First-principles data

[HSE06 hybrid DFT] C, sheet, -0.5% biaxial strain in its plane (remark: doubtful: it includes the strain energy of another functional's geometry): strain energy = 0.602 meV per atom
[PET-OMAD-S (machine-learned potential)] W3MoO12 (Pmm2), +2.4% uniaxial strain along [010]: strain energy = 4.947 meV per atom, uniaxial tensile stress (negative in compression) = 4.841 GPa
[DFT (PBEsol)] Au2BiScO4 (P-3m1), (0001) biaxial strain, ε_∥ = +1.5%, ε_⊥ = 0: strain energy = 4.194 meV per atom, mean in-plane stress σ_∥ (positive = tensile) = 2.970 GPa
[TPSS] B2AlP2As (P3m1), +1.2% [0001] uniaxial strain: strain energy = 1.856 meV per atom, uniaxial tensile stress (negative in compression) = 3.265 GPa
[GFN1-xTB (tight binding)] ordered Sn0.375Si0.125Ge0.5 (P3m1), biaxial ε_∥ = -2.4%, (11-20) plane: strain energy = 9.140 meV per atom, mean in-plane stress σ_∥ (positive = tensile) = -1.966 GPa
[DFT (PBEsol)] Sn3GeSi2N8 (Pm), (001) biaxial strain, ε_∥ = +2.4%, ε_⊥ = 0: strain energy = 13.91 meV per atom, mean in-plane stress σ_∥ (positive = tensile) = 7.016 GPa
[rigid-ion Morse (force field)] ilmenite-type magnesium metastannate, +1.5% [0001] uniaxial strain: strain energy = 1.519 meV per atom, uniaxial tensile stress (negative in compression) = 2.806 GPa
[optB88-vdW] h-boron nitride, sheared by +0.75% between the [11-20] and [1-100] axes: strain energy = 0.530 meV per atom, shearing stress (τ) = 2.551 GPa
[DFT (PBE)] La2ZnTi3O10 (I-4m2), biaxial ε_∥ = +0.8%, (110) plane: strain energy = 1.033 meV per atom, mean in-plane stress σ_∥ (positive = tensile) = 1.869 GPa
[PBE+D3(BJ)] HfSnTe3S (Pm), sheared by +1.5% between the [010] and [100] axes: strain energy = 0.142 meV per atom, shearing stress (τ) = 0.115 GPa
[DFT (PBE)] Li2TiWO6 (R3), +2.4% uniaxial strain along [0001]: strain energy = 3.334 meV per atom, uniaxial tensile stress (negative in compression) = 4.458 GPa
[MACE-MPA-0 (machine-learned potential)] CrVO3 (R32), biaxial ε_∥ = +1%, (0001) plane: strain energy = 2.094 meV per atom, mean in-plane stress σ_∥ (positive = tensile) = 3.179 GPa
[r2SCAN meta-GGA] Ga2AlAsSb2 (Imm2), biaxial ε_∥ = -2%, (001) plane: strain energy = 7.126 meV per atom, mean in-plane stress σ_∥ (positive = tensile) = -2.135 GPa
[PET-OMat-S (machine-learned potential)] CoAuGe2 (Pmn21), -1.5% [100] uniaxial strain: strain energy = 0.470 meV per atom, uniaxial tensile stress (negative in compression) = -0.626 GPa
[r2SCAN meta-GGA] silicon dioxide (I4/mmm), -2% [100] uniaxial strain: strain energy = 0.111 meV per atom, uniaxial tensile stress (negative in compression) = -0.128 GPa
[PET-OMat-S (machine-learned potential)] MoSiC2 (P63mc), +2% [0001] uniaxial strain: strain energy = 4.447 meV per atom, uniaxial tensile stress (negative in compression) = 5.768 GPa